DFT results

Ga–P bond cleavage in Ga(OH)2(H2O)-PH2 (a cluster model of GaP) by HBr in aqueous solution, with 3 extra waters treated explicitly, 1 mol L⁻¹ preassembled etchant, metal first coordinates the incoming group by LC-ωPBE-D3(BJ)/SMD//B3LYP-D4 (remark: this method missed its lab check; in ωB97M-V/SMD it lies below a neighboring minimum, so is no barrier from that side; includes the metal's uptake of water; the metal may hold too few waters) → Gibbs energy ΔG of the Ga–P bond-breaking transition state TS3 at 25 °C referenced to infinitely separated reactants -31.6 kJ/mol